Simulation summary

alpha-quartz silica, Au interstitial, N↑ − N↓ equivalent to 1 μB at q = 0 and 0 μB at q = -1, higher-lying local minimum at q = -1 by HSE06 (remark: one charge is never the lowest (negative U)) -> acceptor level (0/−) above E$_v$ 4.90 eV, acceptor level (0/−) below E$_c$ 2.93 eV
baddeleyite-type hafnium oxide, Hf-site Ca, N↑ − N↓ equivalent to 0 μB at q = 0 and 1 μB at q = -1, higher-lying local minimum at q = -1 by HSE06 (remark: one charge is never the lowest (negative U); one vibration describes it poorly; such values missed their lab check) -> effective vibrational energy ħΩ of the charge 0 state along the 0/-1 configuration coordinate 81 meV, mean number of phonons emitted (Huang–Rhys factor) on relaxing in charge state -1 from the charge 0 geometry 95, effective vibrational energy ħΩ of the charge -1 state along the 0/-1 configuration coordinate 42 meV
ZrO$_2$ in non-crystalline form, reaction Zr-O + H2 → Zr-H + H-O of one molecule with one Zr-O bond, minimum from a search over such bonds by rev-vdW-DF2 on r2SCAN+rVV10 geometries (remark: the same calculation in r2SCAN+rVV10 missed its lab check on reaction energies; a learned potential made the glass; the search is unsure in glasses with a metal; the attacked bond doesn't fully break; includes a lasting rearrangement of the glass) -> overall reaction energy from the free gas molecule and guest-free glass to the product (negative if downhill) 0.50 eV
Ti substituting for Si at the asymmetric 82° grain boundary (-1 3 -2)/(-1 0 1) in C54 TiSi2, lowest arrangement found, 4.97 antisite atoms per nm², with a the shortest axis and c the longest by RPBE (remark: not checked against measurements; a lower structure may exist) -> average ΔE$_{seg}$ per antisite with respect to substitution in bulk TiSi$_2$ (negative values favor segregation) -1.22 eV
HfF4(100), ligand transfer F* + SiCl4 → Cl* + SiFCl3, which hands Cl to a top Hf atom (originally bonded to 6 F), 1.52 nm² cell by r2SCAN+rVV10 -> chlorine-hafnium distance in the transition-state geometry, for the bond that forms 2.55 angstrom, silicon-fluorine distance in the transition-state geometry, for the bond that forms 1.94 angstrom, Si-Cl separation at the saddle point (bond broken in the reaction) 2.32 angstrom, F-Hf separation at the saddle point (bond broken in the reaction) 2.07 angstrom, lower bound on the imaginary-mode wavenumber of the transition state 84 cm-1
CRe$_2$ (P6$_3$/mmc) by r2SCAN + Boltzmann transport (remark: this method missed its lab check) -> ρ$_{ph}$ along the a axis at 373 K 14.9 μΩ-cm, electrical resistivity due to phonon scattering at 373 K, current along c 6.01 μΩ-cm, orientationally averaged phonon-limited resistivity at 373 K 9.98 μΩ-cm
an adlayer of atomic C on Rh(211), 1.07 nm² cell by rev-vdW-DF2 (remark: the surface itself rearranges; at best metastable in rev-vdW-DF2) -> work function of the adsorbate-covered surface at 15.9 per nm² 5.63 eV, average QTAIM (Bader) charge per adsorbate at 15.9 nm⁻² -0.42 e
surface-hydroxylated α-Al$_2$O$_3$(0001) with both non-bridging (5.1 nm⁻²) and bridging (5.1 nm⁻²) OH, band of the bend of OH bonded to three Al (the lower in wavenumber of 2 such; 7 modes per cell), cell covering 1.4 square nanometres by PBEsol (remark: not checked against measurements; rough, from few k-points) -> IR intensity per cell summed over both in-plane directions 2400 km/mol
gas-phase reaction ReF6 + H2O → ReF5(OH) + HF by transition-state theory on CCSD(T)//PBE0-D3(BJ) (remark: not checked against measurements; spin-orbit coupling is treated only roughly; the barrier from the reactants' complex may be much higher) -> log10(k$_{obs}$/s⁻¹) under pseudo-first-order conditions, 100 Pa co-reactant, 200 °C -5.3, log10(k$_{obs}$/s⁻¹) under pseudo-first-order conditions, 100 Pa co-reactant, 300 °C -4.0, log10(k$_{obs}$/s⁻¹) under pseudo-first-order conditions, 100 Pa co-reactant, 400 °C -3.0
zinc-blende GeSi, Si-site Zr, alloy with ordered site occupancies, energetically preferred defect structure taken separately for each charge by HSE06 (remark: not checked against measurements) -> lowest eigenvalue of the elastic dipole tensor in charge state 0 (positive for lattice expansion) -7.3 eV, second-largest principal component of the elastic dipole tensor for charge state 0 (positive if the defect expands the lattice) 9.5 eV, maximum eigenvalue of the elastic dipole tensor P$_{ij}$ for q = 0 (positive = expansive) 9.5 eV
Sr/Ge co-substituted wurtzite AlN with cation-site fractions of 12.5% Sr and 12.5% Ge, zero external stress, random alloy modelled by one Al$_{36}$Sr$_6$Ge$_6$N$_{48}$ SQS, no domain walls by LDA (remark: not checked against measurements) -> elastic modulus C11 297 GPa, elastic modulus C12 130 GPa, elastic modulus C13 103 GPa, elastic modulus C33 305 GPa, elastic modulus C44 84 GPa
non-crystalline In–Ga–Zn oxide with [In]:[Ga]:[Zn] = 1:3:2, Ga atom (bonded to 4 O; 3.80 Å from the defect) at an O vacancy holding one H (charge +1; as H on metal; the missing O was bonded to 1 In and 2 Ga; nearest metals Ga at 1.9 Å, Ga at 1.9 Å, In at 2.7 Å, Zn at 3.4 Å and In at 3.5 Å) by HSE06 on r2SCAN geometries (remark: such values missed their lab check; a learned potential made the glass) -> ⁷¹Ga quadrupole coupling constant (C_Q) -14.7 MHz
titanium nitride (TiN) (Fm-3m), Ni interstitial by r²SCAN -> Bader charge on Ni 0.33 e, Ni site moment, m(Ni) 0.0 μ_B, defect relaxation volume 15.6 Å^3, minimum Ni-N distance 1.92 angstrom, minimum Ni-Ti distance 2.16 angstrom
reaction Ir(EtCp)(cod)* → Ir(EtCp)* + cod* on Al/Ir-terminated IrAl(110), cod: 1,5-cyclooctadiene by RPBE//rev-vdW-DF2 (remark: this method puts whole depositions too far uphill) -> reaction energy for separately adsorbed reactants and products -0.96 eV
reaction MoCp(CO)2(NO)* → MoCp(CO)(NO)* + CO* on Mo(111) by harmonic transition-state theory on RPBE//rev-vdW-DF2 (remark: it probably has a faster way to split) -> log10 of the rate constant of the forward reaction in s⁻¹ at 200 °C 12.5, log10 of the rate constant of the forward reaction in s⁻¹ at 300 °C 12.6, log10 of the rate constant of the forward reaction in s⁻¹ at 400 °C 12.7, 300 °C reverse rate constant per site at unit coverages, log10(k/s⁻¹) 7.2, log10 of the reaction probability per gas-surface collision at 300 °C 0.0
4-formula-unit SrTiO$_3$ perovskite supercell with 1 Hf substituted for Ti, (001) epitaxial film at a biaxial misfit strain of +2%, P1 phase by r2SCAN+rVV10 (remark: not checked against measurements; for one orientation of the dopants) -> strain energy relative to the unstrained cell 48.6 meV per formula unit, ½(σ$_{11}$ + σ$_{22}$) in the film plane (positive when tensile) 4.7 GPa
otherwise clean Si$_{0.75}$Ge$_{0.25}$(001)-2×1, reaction H* + H* → H2(g) (recombinative desorption) at the two atoms of one dimer (Si-H and Si-H), cell cross-section 2.41 nm² parallel to the surface by transition-state theory on HSE06-D3(BJ)//r2SCAN+rVV10 (remark: r2SCAN+rVV10 missed its lab check on barriers; one random arrangement of the alloy) -> log10 of the rate coefficient for crossing the barrier, in s⁻¹, at 400 °C -4.1, log10 of the rate coefficient for crossing the barrier, in s⁻¹, at 600 °C 0.0, log10 of the rate coefficient for crossing the barrier, in s⁻¹, at 800 °C 2.5, log10 of the rate coefficient for crossing the barrier, in s⁻¹, at 1000 °C 4.3
gas-phase dissociative ionization e⁻ + Zr(MeCp)(OMe) → Zr(OMe)⁺ + MeCp + 2 e⁻ by PBE0-D3(BJ)//ωB97X-D3(BJ) (remark: not checked against measurements) -> reaction threshold energy from thermochemistry at 0 K 10.36 eV
gas-phase dissociative electron attachment e⁻ + ZrCl3(StBu) → ZrCl3 + StBu⁻ by ωB97M-V//ωB97X-D3(BJ) (remark: not checked against measurements) -> reaction threshold energy from thermochemistry at 0 K 1.54 eV
conversion of adsorbed Al(C$_2$H$_5$)$_2$ and adsorbed ScBr$_3$ into adsorbed Al(C$_2$H$_5$)$_2$Br and adsorbed ScBr$_2$ on Al/Sc-terminated Al$_3$Sc(111) by r2SCAN+rVV10//rev-vdW-DF2 (remark: this method puts whole depositions too far uphill) -> reaction energy for separately adsorbed reactants and products 0.88 eV
surface-hydroxylated anatase TiO$_2$(001) (4.7 OH_t/nm²), surface O atom (bonded to Ti, and to Si of the adsorbate; accepting an H bond from O; 0.1 Å above the adsorbate-free surface's top heavy atom) beside the adsorbed product of the step O-H* + SiMe3(NMe2) → O-SiMe3* + HNMe2, surface coverage 0.78 nm⁻² by r2SCAN+rVV10 (remark: the real surface's full reconstruction is left out; the product may have lower forms) -> oxygen–titanium bond length 1.82 angstrom, O–Si(ads) bond length 1.69 angstrom, length of the hydrogen bond accepted from oxygen, measured between H and the acceptor 1.62 angstrom
a-InGaZnO$_4$ (cooling rate 3 K/ps), O atom (bonded to 2 In and 1 Zn; 3.72 Å from the defect) at an O vacancy holding one H (charge +1; as H on metal; the missing O was bonded to 2 In and 1 Ga; nearest metals Ga at 1.9 Å, In at 2.0 Å, In at 2.4 Å, Ga at 3.3 Å and Zn at 3.4 Å) by r²SCAN (remark: such values missed their lab check; a learned potential made the glass) -> C_Q (e²qQ/h) of ¹⁷O 4.65 MHz, η (EFG) 0.73
the gas-phase dissociative electron attachment e⁻ + HCN → CN + H⁻, parent molecule: hydrogen cyanide by ωB97M-V//ωB97X-D3(BJ) (remark: not checked against measurements) -> reaction threshold energy from thermochemistry at 0 K 4.88 eV
shandite-type Pb$_2$Pd$_3$Se$_2$, r2SCAN-relaxed structure by LAK -> specific Sharvin conductance, (0001) plane 0.171 ×10¹⁵ S/m², specific Sharvin conductance, (10-10) plane 0.159 ×10¹⁵ S/m², specific Sharvin conductance, (11-20) plane 0.157 ×10¹⁵ S/m², specific Sharvin conductance, (10-11) plane 0.161 ×10¹⁵ S/m²
Zn/Zr co-substituted wurtzite AlN with cation-site fractions of 8.33% Zn and 8.33% Zr, (0001) film, -3% biaxial strain, one Al$_{40}$Zn$_4$Zr$_4$N$_{48}$ SQS by LDA (remark: the same calculation in r2SCAN+rVV10 missed its lab check) -> high-frequency relative permittivity ε$_∞$ perpendicular to c 5.03, ε$_∞$,∥ 5.41
the gas-phase dissociative electron attachment e⁻ + SnF2Br2 → SnF2Br + Br⁻ by ωB97M-V//ωB97X-D3(BJ) (remark: not checked against measurements) -> reaction threshold energy from thermochemistry at 0 K -0.29 eV
gas-phase reaction AlEt3 + NH3 → AlEt2(NH2) + C2H6 by CCSD(T)//PBE0-D3(BJ) (remark: not checked against measurements; the barrier from the reactants' complex may be much higher) -> one-step enthalpic barrier at 298 K, measured from the isolated reactants 13.4 kJ/mol
CHNH$_2$ on Ru(0001) by rev-vdW-DF2 -> closest C(ads)–Ru(surf) contact 2.08 angstrom, closest N(ads)–Ru(surf) contact 2.15 angstrom, C–H bond length in the adsorbate 1.10 angstrom, C–N bond length in the adsorbate 1.48 angstrom, N–H bond length in the adsorbate 1.03 angstrom
amorphous In-Zn-O with In:Zn = 1:3, O atom (bonded to 1 In and 3 Zn; 3.62 Å from the defect) at an O vacancy holding two H (charge +2; as one H on metal and a hydroxyl; the missing O was bonded to 1 In and 3 Zn; nearest metals Zn at 1.9 Å, Zn at 1.9 Å, In at 2.4 Å, Zn at 2.5 Å and Zn at 3.0 Å) by LAK on r2SCAN geometries (remark: such values missed their lab check; a learned potential made the glass) -> C_Q (e²qQ/h) of ¹⁷O 0.98 MHz
the gas-phase dissociative electron attachment e⁻ + TiCl3(NCO) → TiCl2(NCO) + Cl⁻ by r2SCAN-D4//ωB97X-D3(BJ) (remark: not checked against measurements) -> reaction threshold energy from thermochemistry at 0 K 0.65 eV
W at the Mo(110)/TiN(111) coincidence interface with Ti-terminated TiN, area per solute 0.98 nm², supercell with 14:13 surface cells, rotation angle 0.8°, in-plane strains in TiN of 0.2% and -2.7% by PBEsol (remark: the same calculation in r2SCAN missed its lab check; an idealized interface, with no sites tried inside the TiN) -> change in Griffith work of interfacial separation per solute atom (Rice-Wang, negative if embrittling), solute on the molybdenum fracture surface 0.01 eV
niobium (Nb) (Im-3m), ledge along [1-11] on the (110)-oriented surface, non-reconstructed (6 5 -1) vicinal slab, 1 ML step height, 14.8 Å terrace width by PBEsol -> reduction in step energy per period due to relaxation 143 meV, additional missing neighbours per period along the step compared with the terraces (within 3.41 Å) 2, periodicity L along the step direction 2.85 angstrom, height of the surface step 2.32 angstrom